First-principles data

Compound & Symmetry & System & Method & Result \\
\hline
K2CuVTe4 & Fddd & temperature: 300, carriers: electrons, doping: 19 & strained cells' stresses (r²SCAN+rVV10) & longitudinal elastic modulus (AMSET input) 29 GPa \\
EuAg7ZnIn7Te12Se4 & P1 & - & DFT-HSE06 & calculated energy gap 1.08 eV \\
Y$_{2}$VO$_{8}$P & I$\bar{4}$m2 & - & DFT-r2SCAN & magnetic moment per atom 0.00 μB/atom \\
CdAg$_{2}$SiTeSe$_{3}$ & Cm & - & r²SCANh & mean atomic volume 27.0 A^3/atom \\